DFT results

At the DFT-r2SCAN level, Ba8AgAu2P in P2/m shows an energy of formation of -0.56 eV/atom. At the r2SCAN+rVV10 shifted to the HSE06 gap level, C7H12AgN5S3 in P-1 shows an onset of direct absorption at 1 per μm of 4.70 eV, a computed onset above band gap of 0.13 eV, an onset of direct absorption at 10 per μm of 4.96 eV, a direct absorption at 589 nm of 0.00 per μm and an efficiency of an ideal solar cell 0.5 μm thick by direct absorption of 0.0 %.